Computed values

When PrBO3 (space group Pnma) (temperature: 1600) is calculated with PET-OMat corrected by r2SCAN, by classical dynamics at 300 K, the linear expansion coefficient α at 300 K from MD with a DFT-corrected force field is 13.7 10⁻⁶/K.